| Compound | Symmetry | Case | Functional | Remark | Result |
|---|---|---|---|---|---|
| a-SiO2 with 4.1 OH/nm² | - | etch step (*O)SiF3 + H2O(g) → *OH + SiF3(OH)(g) (H2O breaking the last Si-O back bond; once the site has reacted with 2 HF), one Si at the site coordinated before the step to F at 1.56, 1.57 and 1.57 Å and O at 1.60 Å, 1.45 nm² simulation cell | r2SCAN+rVV10 | one patch of a glass that a learned potential made; one site of one small amorphous model; the surface is metastable, as it has a lower form | zero-point correction to the activation barrier (from the adsorbed state) -0.14 eV; zero-point correction to the transition-state energy (relative to the separated reactants) 0.00 eV; zero-point correction to the adsorption energy before reaction 0.14 eV; zero-point correction to the reaction energy (from the separated reactants to the separated products) 0.05 eV |
| trigonal Li7Pb2 | P-3m1 | r2SCAN-optimized geometry | PBEsol + Boltzmann transport with a constant mean free path | the same calculation in r2SCAN missed its lab check; so anisotropic that a polycrystal's value can lie far from the mean | apparent carrier density from the size of the mean Hall coefficient at 295 K 0.686 ×10²² cm⁻³; Hall mobility at 295 K per nm of mean free path 3.77 cm²/(V s) |
| NEt3 adsorbed on amorphous Si2N2O with 1.7 NH2, 3.4 OH and 3.4 NH per nm² | - | molecular adsorption, coverage 0.85 nm⁻² | rev-vdW-DF2//r2SCAN+rVV10 | not checked against measurements; one small patch, and a learned potential made the glass; the surface is metastable, as it has a lower form | adsorption energy (negative if bound) -0.77 eV |
| rhombohedral indium gallium zinc oxide | R3m | W_{In} center | DD-RSH-CAM | a further charge may be stable | highest stable charge 3 e; lowest stable charge 0.00 e |
| gaseous ZrCl4 | - | name: zirconium tetrachloride | ωB97X-D3(BJ) | - | zero-point energy 0.139 eV; lowest harmonic wavenumber 97 cm-1; highest harmonic wavenumber 442 cm-1 |
| initially bare NiO(100) after substitution of 0.7 O per nm², each by 2 Cl | - | reaction O(surface) + 2 HCl(g) → 2 Cl(surface) + H2O(g), surface area of 1.38 nm² per cell | r2SCAN+rVV10 | not checked against measurements | mean reaction energy (from zero up to this coverage) -1.30 eV |
| monoclinic HZO | Pc | Al_{Zr} center, polar orthorhombic phase, Hf and Zr in alternate (001) planes, charge +1, spin 1, about C1 symmetry | r2SCAN on HSE06 geometries | a lower, rearranged state exists | net spin on all the Al atoms -0.01 electrons; net spin on all the Hf atoms -0.04 electrons; net spin on all the O atoms 2.07 electrons; net spin on all the Zr atoms -0.01 electrons |
| Rh–Lu pair (neutral atoms, isolated) | - | lowest-energy state found, zero impact parameter, as a function of c.m. collision energy | scalar-relativistic PBE0 | not checked against measurements | distance of closest approach (at 1 eV) 1.690 Å; distance of closest approach (at 3 eV) 1.642 Å; distance of closest approach (at 10 eV) 1.529 Å; distance of closest approach (at 30 eV) 1.366 Å; distance of closest approach (at 100 eV) 1.143 Å; distance of closest approach (at 300 eV) 0.931 Å |
| interstitial N at the Σ7 (321)[-111] symmetric tilt grain boundary in CsCl-type NiAl | - | solute coverage 1.09 atoms/nm² | GGA-PBEsol | not checked against measurements | segregation energy from the same sort of site in bulk NiAl (negative if bound) (most stable site) -1.09 eV |
| the third transition state in the aqueous cleavage of the Ge-Ge bond of Ge(SiH3)2(OH)-GeH3 (a cluster model of SiGe) by HF2⁻ | - | 3 further explicit waters, etchant at 1 mol/L, direct path with no adduct; at this point: H transfer | B3LYP-D4/C-PCM | - | Ge-Ge distance (bond to the leaving group) 5.008 Å; magnitude of the imaginary frequency 857 cm-1 |
| the reaction CH3C(C)CH* → CH3CC* + CH* on Ru(10-11) | - | - | r2SCAN+rVV10//rev-vdW-DF2 | the same calculation in rev-vdW-DF2 missed its lab check | activation barrier from the adsorbed reactant 0.63 eV |
| AlN (wurtzite), Mg content 25% and Ta content 12.5% of cation sites | - | stress-free, Al30Mg12Ta6N48 SQS supercell, one configuration, monodomain | r2SCAN+rVV10 | not checked against measurements | elastic constant C11 308 GPa; elastic constant C12 130 GPa; elastic constant C13 113 GPa; elastic constant C33 233 GPa; elastic constant C44 95 GPa |
| gaseous SnH3(SH) | - | name: trihydrido(sulfanyl)tin | r2SCAN-D4//ωB97X-D3(BJ) | not checked against measurements | vertical ionization energy 9.41 eV; adiabatic ionization energy 9.15 eV; adiabatic electron affinity 0.46 eV; anion vertical detachment energy 1.71 eV |
| HfCl4 on the TiN(111) surface with a full monolayer of O substituting for the next N layer | - | coverage 1.08 per nm², reacted: split into HfCl3 (on O) and Cl (on Ti), 1 Hf-Cl bond opened | rev-vdW-DF2 | not checked against measurements; an idealized termination; other products may be lower | reactive adsorption energy from the gas (negative if exothermic) -1.37 eV |
| gaseous tetraethoxygermane (Ge(OEt)4) | - | O atom (bonded to C and Ge; one of 4 alike), molecule in isolation | HSE06 ΔSCF on r2SCAN+rVV10 geometries | - | core-level O 1s binding energy (from the vacuum level, calibrated to one measured line) 537.39 eV; core-level O 1s binding-energy shift (relative to O bonded to 2 H in gaseous H2O) -2.51 eV |
| PSG with a 1:8 P:Si atomic ratio (modeled as Si32P4O74) | - | one H2 molecule, at the bottleneck of one simulation cell, within a ring of 7 Si, 1 P and 8 O, centered 2.16 Å from the nearest atom of the unperturbed glass, shortest contact H···O 2.18 Å | transition-state theory on r2SCAN+rVV10 | not checked against measurements; the glass is a bond-switching model; uncertain by an order of magnitude or more; a real film may be far more permeable | log10 of the permeability in mol/(m s Pa) (that cell's, dilute gas, 25 °C) -20.7; log10 of the permeability in mol/(m s Pa) (that cell's, dilute gas, 200 °C) -17.9; log10 of the permeability in mol/(m s Pa) (that cell's, dilute gas, 400 °C) -16.5; log10 of the permeability in mol/(m s Pa) (that cell's, dilute gas, 900 °C) -14.9 |